C (Fd3̄m, no. 227), substitutional N neighboring a lattice vacancy, charge 0, spin 1/2, about Cs symmetry, nucleus: C with 4 C at 1.53 to 1.55 Å, 2.42 Å from the atom with the most spin, mean of 2 alike, the higher in isotropic coupling's size of 2 such | r2SCAN on HSE06 geometries (remark: may be spin-contaminated; in a test radical the isotropic part was over 25% off the all-electron value) | isotropic ¹³C hyperfine coupling a: 37.5 MHz | axial ¹³C hyperfine coupling b (A∥ = a + 2b): 5.13 MHz